Computed values

homogeneous gas reaction in which MoBr₄ and BCl₃ swap ligands to yield MoBr₃Cl and BBrCl₂ by ωB97M-V//ωB97X-D3(BJ) (remark: not checked against measurements; one step's saddle wasn't found in DFT) => TS enthalpy at 298 K vs. separated reactants (triplet path, step 2 of 2) 18.5 kJ mol⁻¹